Simulation summary

With r2SCAN meta-GGA, we obtain for PbGe2Si3C3Sn3 (space group Cm) (remark: doubtful: the cell and its end members may not have kept one structure) an alloy formation enthalpy from the Cm parent compounds GeSiCSn and PbSiCSn of 54.2 meV/atom.